Within r²SCAN, a Ga atom (bonded to 5 O; 3.69 Å from the defect) at an O vacancy (charge +2; the missing O was bonded to 2 In and 1 Ga; nearest metals Ga at 2.0 Å, In at 2.3 Å, In at 2.6 Å, Ga at 2.9 Å and Ga at 3.7 Å) in a-In-Ga-O (cation ratio In:Ga = 2:1) (remark: not checked against measurements; a learned potential made the glass; without the cell's charged background, about 0.2 eV higher per unit of positive charge; with the core hole its sign may differ) is found to have an initial-state gallium 1s core-electron binding energy minus its mean value in the film without defects of 0.31 eV and a ΔEB(Ga 1s, initial state) with respect to the same site in the defect-free cell of 0.09 eV.
Within r²SCAN, a Ga atom (bonded to 4 O; 3.14 Å from the defect) at an O vacancy (charge +2; the missing O was bonded to 3 Ga; nearest metals Ga at 2.0 Å, Ga at 2.2 Å, Ga at 2.6 Å, Ga at 3.1 Å and Ga at 3.4 Å) in amorphous-phase Ga2O3 (remark: not checked against measurements; a learned potential made the glass; without the cell's charged background, about 0.2 eV higher per unit of positive charge; with the core hole its sign may differ) is found to have an initial-state gallium 1s core-electron binding energy minus its mean value in the film without defects of 0.41 eV and a ΔEB(Ga 1s, initial state) with respect to the same site in the defect-free cell of 0.17 eV.
A Ga atom (bonded to 5 O; 2.84 Å from the defect) at an O vacancy holding one H (charge +1; as H on metal; the missing O was bonded to 1 In and 2 Ga; nearest metals Ga at 1.9 Å, In at 2.3 Å, Ga at 2.5 Å, Ga at 2.8 Å and Ga at 3.5 Å) in amorphous In-Ga oxide (In:Ga = 1:2) was studied in r²SCAN (remark: not checked against measurements; a learned potential made the glass; without the cell's charged background, about 0.2 eV higher per unit of positive charge; with the core hole its sign may differ), where its initial-state gallium 1s core-electron binding energy minus its mean value in the film without defects equals -0.26 eV and its ΔEB(Ga 1s, initial state) with respect to the same site in the defect-free cell equals 0.06 eV.
A Ga atom (bonded to 4 O; 3.24 Å from the defect) at interstitial H (charge -1; as H on metal; nearest metals Ga at 1.6 Å, Zn at 1.9 Å, Ga at 3.0 Å, Ga at 3.2 Å and Ga at 3.2 Å) in amorphous Ga-Zn oxide (Ga:Zn = 5:1) was studied in r²SCAN (remark: not checked against measurements; a learned potential made the glass; usually not the lowest form at this charge; without the cell's charged background, about 0.2 eV higher per unit of positive charge; with the core hole its sign may differ), where its initial-state gallium 1s core-electron binding energy minus its mean value in the film without defects equals 0.08 eV and its ΔEB(Ga 1s, initial state) with respect to the same site in the defect-free cell equals 0.06 eV.
Within r²SCAN, a Ga atom (bonded to 4 O; 2.68 Å from the defect) at interstitial H (charge -1; as a hydroxyl; nearest metals Ga at 2.4 Å, Ga at 2.6 Å, Ga at 2.7 Å, Ga at 2.7 Å and Ga at 2.8 Å) in amorphous In-Ga oxide (In:Ga = 1:5) (remark: not checked against measurements; a learned potential made the glass; metals trap two of the electrons, and in HSE06 such forms are almost never as stable as charge +1; without the cell's charged background, about 0.2 eV higher per unit of positive charge; with the core hole its sign may differ) is found to have an initial-state gallium 1s core-electron binding energy minus its mean value in the film without defects of 0.06 eV and a ΔEB(Ga 1s, initial state) with respect to the same site in the defect-free cell of -0.41 eV.
A Ga atom (bonded to 4 O; 2.76 Å from the defect) at an O vacancy (charge +2; the missing O was bonded to 2 In, 1 Ga and 1 Zn; nearest metals In at 2.3 Å, Zn at 2.5 Å, Ga at 2.8 Å, In at 2.8 Å and Ga at 3.0 Å) in amorphous multicomponent oxide with In, Ga and Zn cations in a mole ratio of 1:1:2 was studied in r²SCAN (remark: not checked against measurements; a learned potential made the glass; without the cell's charged background, about 0.2 eV higher per unit of positive charge; with the core hole its sign may differ), where its initial-state gallium 1s core-electron binding energy minus its mean value in the film without defects equals 0.01 eV and its ΔEB(Ga 1s, initial state) with respect to the same site in the defect-free cell equals 0.08 eV.
Within r²SCAN, a Ga atom (neighbours O at 1.80, 1.83 and 1.91 Å; H at 1.68 Å; nearest metal Ga at 2.71 Å; 1.68 Å from the defect) at an O vacancy holding one H (charge +1; as H on metal; the missing O was bonded to 3 Ga; nearest metals Ga at 1.6 Å, Ga at 2.2 Å, Ga at 2.7 Å, Zn at 3.2 Å and Ga at 3.5 Å) in a-Ga-Zn-O (cation ratio Ga:Zn = 2:1) (remark: not checked against measurements; a learned potential made the glass; without the cell's charged background, about 0.2 eV higher per unit of positive charge; with the core hole its sign may differ) is found to have an initial-state gallium 1s core-electron binding energy minus its mean value in the film without defects of 0.54 eV and a ΔEB(Ga 1s, initial state) with respect to the same site in the defect-free cell of 0.12 eV.
A Ga atom (with a share of the trapped electrons; neighbours O at 1.83, 1.99 and 1.99 Å; nearest metal Zn at 2.52 Å; 3.05 Å from the defect) at interstitial H (charge -1; as a hydroxyl; nearest metals Zn at 2.3 Å, Zn at 2.5 Å, Zn at 2.6 Å, Zn at 2.6 Å and Ga at 2.8 Å) in amorphous Ga-Zn oxide (Ga:Zn = 1:1) was studied in r²SCAN (remark: not checked against measurements; a learned potential made the glass; metals trap two of the electrons; without the cell's charged background, about 0.2 eV higher per unit of positive charge; with the core hole its sign may differ), where its initial-state gallium 1s core-electron binding energy minus its mean value in the film without defects equals -0.05 eV and its ΔEB(Ga 1s, initial state) with respect to the same site in the defect-free cell equals 0.02 eV.
Within r²SCAN, a Ga atom (bonded to 4 O; 3.01 Å from the defect) at an O vacancy holding one H (charge +1; as H on metal; the missing O was bonded to 4 In; nearest metals In at 2.1 Å, In at 2.3 Å, In at 2.5 Å, In at 2.6 Å and Ga at 3.3 Å) in amorphous multicomponent oxide with In, Ga and Zn cations in a mole ratio of 4:1:1 (remark: not checked against measurements; a learned potential made the glass; without the cell's charged background, about 0.2 eV higher per unit of positive charge; with the core hole its sign may differ) is found to have an initial-state gallium 1s core-electron binding energy minus its mean value in the film without defects of -0.19 eV and a ΔEB(Ga 1s, initial state) with respect to the same site in the defect-free cell of -0.05 eV.
Within r²SCAN, a Ga atom (bonded to 5 O; 3.23 Å from the defect) at an O vacancy with one H 3.6 Å away (charge -1; as H on metal; the missing O was bonded to 3 In and 1 Ga; the metals nearest to the vacant site are Zn at 1.5 Å, Ga at 1.6 Å, In at 2.5 Å, Zn at 2.8 Å and Zn at 3.5 Å) in amorphous In-Ga-Zn oxide (In:Ga:Zn = 3:1:2) (remark: not checked against measurements; a learned potential made the glass; it may ionize in a larger cell; metals trap two of the electrons, and in HSE06 such forms are almost never as stable as charge +1; without the cell's charged background, about 0.2 eV higher per unit of positive charge; with the core hole its sign may differ) is found to have an initial-state gallium 1s core-electron binding energy minus its mean value in the film without defects of -0.08 eV and a ΔEB(Ga 1s, initial state) with respect to the same site in the defect-free cell of -0.04 eV.
A Ga atom (bonded to 5 O; 3.60 Å from the defect) at interstitial H (charge -1; as H on metal; nearest metals Zn at 1.6 Å, Zn at 1.7 Å, Zn at 2.3 Å, Zn at 2.5 Å and Ga at 2.9 Å) in a-Ga-Zn-O (cation ratio Ga:Zn = 1:2) was studied in r²SCAN (remark: not checked against measurements; a learned potential made the glass; usually not the lowest form at this charge; without the cell's charged background, about 0.2 eV higher per unit of positive charge; with the core hole its sign may differ), where its initial-state gallium 1s core-electron binding energy minus its mean value in the film without defects equals -0.12 eV and its ΔEB(Ga 1s, initial state) with respect to the same site in the defect-free cell equals -0.02 eV.
Within r²SCAN, a Ga atom (bonded to 5 O; 3.73 Å from the defect) at an O vacancy holding two H (charge +2; as one H on metal and a hydroxyl; the missing O was bonded to 2 In and 2 Zn; nearest metals In at 1.9 Å, Zn at 2.1 Å, Zn at 2.2 Å, In at 2.6 Å and Zn at 3.7 Å) in amorphous multicomponent oxide with In, Ga and Zn cations in a mole ratio of 5:1:3 (remark: not checked against measurements; a learned potential made the glass; without the cell's charged background, about 0.2 eV higher per unit of positive charge; with the core hole its sign may differ) is found to have an initial-state gallium 1s core-electron binding energy minus its mean value in the film without defects of -0.11 eV and a ΔEB(Ga 1s, initial state) with respect to the same site in the defect-free cell of 0.15 eV.